Computed values

orthorhombic Hf2ZrCo4Ge2Si2 (Immm) | HSE06 | calculated bandgap: 0.0 eV
ScO2 (C2/m), +2.4% biaxial strain in the (001) plane, other dimensions held | r2SCAN (remark: doubtful: two programs disagree under PBEsol) | strain energy Es: 16.02 meV atom⁻¹
Al3B2P3As2 (R3m) | PET-MAD-S 1.6 (machine-learned potential) | C44: 55.44 GPa | Poisson's ratio (Hill): 0.226 | Vickers hardness predicted by an empirical model: 9.589 GPa | longitudinal wave speed cL in a polycrystal: 7.454 km s⁻¹ | polycrystalline transverse sound velocity: 4.435 km s⁻¹ | Debye temperature from elastic wave velocities: 560.3 K
rhombohedral PbB2ZrO6 (R-3), under 8 GPa | HSE06 | calculated direct gap Eg,dir: 5.478 eV